Calculations on CaHfRb2Te4 [No. 10] with r2SCAN + SOC yield a bandgap (r2SCAN, SOC included) of 0.47 eV.
Calculations on Ge2SeS3 [Cm] with r2SCAN + SOC yield a bandgap (r2SCAN, SOC included) of 1.89 eV.